DFT results

Calculations on ZnHo₂Sb₄ [P4̄m2] with r²SCAN+rVV10 yield an enthalpy of formation of -0.78 eV per atom.

With DFT-r2SCAN, we obtain for V6AlSn [Pm-3] an enthalpy of formation of -0.15 eV per atom.

With r²SCAN+rVV10, we obtain for HgAg₂GeTe₂S₂ [C2] an enthalpy of formation of -0.16 eV per atom.

With r²SCAN+U, we obtain for Mn₂₃CdF₄₈ [P1] an enthalpy of formation of -2.93 eV per atom.

Calculations on Hf3Nb2Ga3 [P63/mcm] with DFT-r2SCAN yield an enthalpy of formation of -0.54 eV per atom.

With r²SCAN+rVV10, we obtain for GaHg₂CuS₄ [I4̄] an enthalpy of formation of -0.46 eV per atom.

With r²SCAN+rVV10, we obtain for Ni₂La₂I [P6₃/mmc] an enthalpy of formation of -0.76 eV per atom.

Calculations on ZnY₂S₄ thiospinel with DFT-r2SCAN yield an enthalpy of formation of -1.95 eV per atom.